Computed values

At the r2SCAN+rVV10 level, PtPb3SeTe3 (R3m) shows a calculated band gap of 0.00 eV. According to MACE-MPA-0 (machine-learned potential), Cu2MgSiS2Te2 (#42) has a volume of 23.4 Å³ per atom. At the DFT (LDA) level, Cs2KMoF6 (Fm-3m) shows a largest spin moment on one atom of 2.381 μB. At the r2SCAN+SOC level, Ca6PtAg (#38) (+1.5% uniaxial deformation along [010]) shows a volume of 32.4 Å³ per atom. According to DFT-PBEsol, Ga3AlPAs3 (#156) (-2% (0001) biaxial strain) has a lowest optical phonon at the zone centre (negative if imaginary) of 48.02 cm⁻¹. In experiments on ZrZn2 (Fd-3m), the formation enthalpy is -148 kJ/mol, or -0.512 eV/atom (298 K). At the SevenNet-0 (machine-learned potential) level, ZrZn2 (#189) shows an energy of formation of -0.25 eV per atom. According to PBEsol+U, LaCoPoO6 (P312) (+1.5% biaxial strain in the (0001) plane) has a calculated smallest direct gap of 1.589 eV. At the DFT-PBEsol level, AuInSb (#156) shows an energy of formation of -0.07 eV per atom. According to DFT-r2SCAN, pyrite-type MgO2 (-3% uniaxial deformation along [001]) (remark: without LO-TO splitting) has a top optical phonon of 917 cm⁻¹. According to DFT-HSE06, MgCdZnO3 (#156) (-1.5% (0001) biaxial strain, out-of-plane dimension fixed) has a calculated band gap of 1.87 eV. At the DFT-HSE06 level, Hg2IrCu3 (R-3m) shows a calculated band gap of 0.00 eV. According to PET-OMat-S (machine-learned potential), Rh2CoAl3 (#123) has a shear modulus (Hill average) of 98.83 GPa, a Young's modulus (Hill average) of 251.3 GPa, an elastic constant C11 of 284.9 GPa, an elastic constant C12 of 134.1 GPa, an elastic constant C13 of 127.7 GPa and an elastic constant C33 of 298.9 GPa. According to DFT-PBEsol, AlB3As4 (R3m) (at 4 GPa) has a volume of 15.1 Å³ per atom. At the BEEF-vdW level, TiVTa2O8 (#44) shows a density of states within about 0.4 eV of the Fermi level of 0.387 states/eV per atom, a spin polarisation near the Fermi level of 86.80 % and a largest spin moment on one atom of 2.104 μB. At the r2SCAN+SOC level, 312 MAX phase Ti3C2Ge (-1.6% (0001) biaxial strain) shows a volume of 12.0 Å³ per atom. As measured, unstrained Sc2Si2O7 (C2/m) has a refractive index of 1.803 (at 589 nm, greatest principal value). At the r2SCAN+D3(BJ) level, Sc2Si2O7 (#14) (keeping the Y2Si2O7 lattice) shows a mean electronic relative permittivity of 3.314 and a long-wavelength refractive index (mean over directions) of 1.821.